Simulation summary

ScSbCo2O6 (space group R3) was studied in PBEsol+DMFT (remark: not the ground state), where its largest lasting moment of a d shell in the paramagnet equals 2.880 μB and its largest instantaneous moment of a d shell equals 2.904 μB.
ScPtAu (space group I4mm) was studied in AM05, where its density of states within about 0.2 eV of the Fermi level equals 0.495 states/eV per atom and its mean Fermi velocity equals 4.881 10⁵ m/s.